Computed values

Mg2ZnO3 (P-6m2), +2.4% uniaxial strain along [1-100], other dimensions held / PBE / energy relative to the unstrained structure: 3.379 meV per atom / uniaxial stress (+ tensile, − compressive): 4.179 GPa
In2BAlN4 (I-4, no. 82), (001) in-plane biaxial strain of +2%, no out-of-plane cell relaxation / r²SCAN / energy relative to the unstrained structure: 12.13 meV per atom / ⟨σ_∥⟩ (tension positive): 8.344 GPa
Na4CuPdF8 (P-1, no. 2), -1.2% equibiaxial strain in (001) / MACE-MPA-0+D3(BJ) (machine-learned potential) / energy relative to the unstrained structure: 0.884 meV per atom / ⟨σ_∥⟩ (tension positive): -0.919 GPa
NaLiNb2O6 (R3), +0.75% shear strain between [0001] and [11-20] / PET-OMat-S (machine-learned potential) / energy relative to the unstrained structure: 0.075 meV per atom / shear stress τ: 0.232 GPa
CoNiSi4 (P4/mmm), -1.5% biaxial strain in the (001) plane / PBEsol (remark: doubtful) / energy relative to the unstrained structure: 4.023 meV per atom
HgZnSSe (P3m1, no. 156), +0.8% equibiaxial strain in (0001) / Stillinger-Weber (force field) / energy relative to the unstrained structure: 1.125 meV per atom / ⟨σ_∥⟩ (tension positive): 0.945 GPa
Nb2AsP (Pc), +1.5% uniaxial strain along [010], other dimensions held / CHGNet 0.3.0+D3(BJ) (machine-learned potential) / energy relative to the unstrained structure: 3.152 meV per atom / uniaxial stress (+ tensile, − compressive): 3.847 GPa
W3MoO12 (Pmmm, no. 47), ε_[100] = +0.5%, uniaxial / PBE / energy relative to the unstrained structure: 0.614 meV per atom / uniaxial stress (+ tensile, − compressive): 2.857 GPa